Simulation summary

compound; space group; method; result
Sr₂Ni₃CuAs₄; #115; r²SCAN; "single-crystal elastic constant C11 153 GPa; single-crystal elastic constant C12 60.9 GPa; single-crystal elastic constant C13 71.2 GPa; single-crystal elastic constant C33 153 GPa; single-crystal elastic constant C44 62.8 GPa; single-crystal elastic constant C66 38.3 GPa"
LaFe₄Cm₃O₁₂; #6; r²SCAN+U; "number of electrons in occupied 5d states per La atom 1.2; centre of gravity of the occupied La 5d states with respect to the top of the valence band -3.12 eV; number of electrons in occupied 4f states per La atom 0.2; centre of gravity of the occupied La 4f states with respect to the top of the valence band -2.13 eV; number of electrons in occupied 3d states per Fe atom 5.7; centre of gravity of the occupied Fe 3d states with respect to the top of the valence band -5.56 eV"
NiIrCu2; P4mm; r²SCAN; "bare intraband plasma frequency ħω_p 5.17 eV; smallest principal Drude plasma energy ħω_p 4.42 eV; plasmonic figure of merit −ε′/ε″ at 633 nm 0.68; total solar absorptance of an opaque surface 28 %; luminous transmittance T_lum for a 10 nm thin film 19 %; hyperbolic bandwidth 0.00 eV"
Sr₂PtGa₃; #69; r²SCAN; "imaginary part of the interband dielectric function at 3 eV 4.2; imaginary part of the interband dielectric function at 5 eV 4.6"